First-principles data

| Compound | Space group | Method | Formation energy [eV per atom] |
|---|---|---|---|
| HfRuSi | P-6m2, no. 187 | MACE-MPA-0 (machine-learned potential) | -0.69 |